Crystal & Symmetry & Theory & Result \\
\hline
CdSbI & P2$_{1}$/m & r²SCAN+rVV10 & electron mass (along b) 0.12 m_e; electron mass (at 5° from c) 0.34 m_e; electron mass (at 5° from the normal to the bc plane) 0.84 m_e \\
lead(II) hydroxide & Cm & r²SCAN & electron mass (along b) 0.42 m_e; electron mass (at 6° from c) 0.49 m_e; electron mass (at 6° from the normal to the bc plane) 0.58 m_e \\
CsRbPb₂Sb₂ & P3m1 & r²SCAN+rVV10 & electron mass (in the ab plane) 0.28 m_e; electron mass (along c) 1.8 m_e \\
C$_{15}$H$_{14}$ClN & Cc & r²SCAN+rVV10 & electron mass (along [101]) 15 m_e; electron mass (along b) 30 m_e \\
AgHg2BSe4 & I-4 & r²SCAN+rVV10 & electron mass (in the ab plane) 0.031 m_e; electron mass (along c) 0.080 m_e \\
Fr$_{2}$B$_{2}$S$_{5}$ & Cmcm & r²SCAN+rVV10 & electron mass (along a) 1.3 m_e; electron mass (along b) 1.9 m_e; electron mass (along c) 4.3 m_e \\
Ac2GeMoO8 & I-4 & r²SCAN & electron mass (in the ab plane) 3.4 m_e; electron mass (along c) 47 m_e \\
In$_{2}$Ba$_{5}$Sb$_{6}$ & Pbam & r²SCAN+rVV10 & electron mass (along c) 0.20 m_e; electron mass (along b) 0.27 m_e; electron mass (along a) 2.0 m_e \\
CaSr$_{3}$Ba$_{2}$Te$_{6}$ & C2/m & r²SCAN+rVV10 & electron mass (along b) 0.34 m_e; electron mass (along c) 0.34 m_e; electron mass (normal to the bc plane) 0.46 m_e \\
Zn$_{2}$GdCeAs$_{2}$O$_{2}$ & P4mm & r²SCAN & electron mass (in the ab plane) 0.32 m_e; electron mass (along c) 2.6 m_e \\
CaSb$_{2}$O$_{4}$ & C2/m & r²SCAN+rVV10 & electron mass (along c) 0.72 m_e; electron mass (along b) 0.89 m_e; electron mass (normal to the bc plane) 7.4 m_e \\
PaMn$_{2}$BiO$_{8}$ & I$\bar{4}$m2 & r²SCAN+U & electron mass (in the ab plane) 9.6 m_e; electron mass (along c) 9.8 m_e \\
C18H12F4MnN2O6 & P-1 & r²SCAN+rVV10 & electron mass (at 12° from [01−1]) 2.3 m_e; electron mass (at 23° from [1−10]) 5.1 m_e; electron mass (at 19° from [111]) 7.9 m_e \\
NaLuMo2O8 & I-4 & r²SCAN & electron mass (in the ab plane) 1.6 m_e; electron mass (along c) 17 m_e \\
Mn$_{4}$ZnO$_{8}$ & R$\bar{3}$m & r²SCAN+U & electron mass (in the ab plane) 2.4 m_e \\
barium orthogermanate & Pnma & r²SCAN & electron mass (along a) 0.52 m_e; electron mass (along b) 0.54 m_e; electron mass (along c) 0.59 m_e \\
RbIrCdH6 & P312 & r²SCAN & electron mass (in the ab plane) 1.2 m_e; electron mass (along c) 0.94 m_e \\
Mg$_{2}$BaO$_{3}$ & Immm & r²SCAN & electron mass (along a) 0.37 m_e; electron mass (along b) 0.64 m_e; electron mass (along c) 0.95 m_e \\
CoS$_{2}$H & P2$_{1}$/m & r²SCAN+rVV10 & electron mass (at 12° from a) 0.33 m_e; electron mass (along b) 0.78 m_e; electron mass (at 12° from the normal to the ab plane) 2.1 m_e \\
PuAuBr$_{4}$ & C2/c & r²SCAN+rVV10 & electron mass (along a) 26 m_e \\
AuK$_{2}$RbO$_{2}$ & Pnnm & r²SCAN & electron mass (along c) 0.54 m_e; electron mass (along a) 1.1 m_e; electron mass (along b) 4.0 m_e \\
Ho$_{2}$(C$_{2}$O$_{4}$)(HPO$_{3}$)$_{2}$·4H$_{2}$O & P$\bar{1}$ & r²SCAN & electron mass (at 9° from [011]) 6.8 m_e; electron mass (at 9° from the normal to the bc plane) 11 m_e \\
ZrInKF$_{6}$ & P$\bar{3}$1c & r²SCAN & electron mass (in the ab plane) 2.1 m_e; electron mass (along c) 0.42 m_e \\
Ag$_{3}$Rb$_{2}$CsSb$_{2}$ & R$\bar{3}$m & r²SCAN+rVV10 & electron mass (in the ab plane) 0.26 m_e; electron mass (along c) 0.68 m_e \\
C10H11BrO & P21 & r²SCAN+rVV10 & electron mass (along b) 1.6 m_e; electron mass (at 2° from a) 9.9 m_e; electron mass (at 2° from the normal to the ab plane) 37 m_e \\
CsPtCuH6 & P312 & r²SCAN & electron mass (in the ab plane) 0.52 m_e; electron mass (along c) 3.1 m_e \\
Ti$_{3}$AtCl$_{7}$ & Cm & r²SCAN+U+rVV10 & electron mass (along b) 3.1 m_e; electron mass (along a) 7.5 m_e \\
UBa$_{2}$As$_{3}$ & C2/m & r²SCAN+rVV10 & electron mass (at 8° from the normal to the ab plane) 3.0 m_e; electron mass (along b) 4.1 m_e; electron mass (at 8° from a) 4.7 m_e \\
MgBr$_{2}$·9H$_{2}$O & C2/c & r²SCAN+rVV10 & electron mass (along b) 0.44 m_e; electron mass (normal to the bc plane) 0.44 m_e; electron mass (along c) 0.45 m_e \\
CdSrNa$_{2}$F$_{6}$ & P2$_{1}$/c & r²SCAN & electron mass (at 2° from the normal to the ab plane) 0.59 m_e; electron mass (across that direction) 0.58 m_e \\
lithium niobate & Pnma & r²SCAN & electron mass (along b) 0.53 m_e; electron mass (along a) 0.74 m_e; electron mass (along c) 0.82 m_e \\
mercury peroxide & C2/m & r²SCAN+rVV10 & electron mass (at 14° from the normal to the bc plane) 0.37 m_e; electron mass (at 14° from c) 0.75 m_e; electron mass (along b) 1.0 m_e \\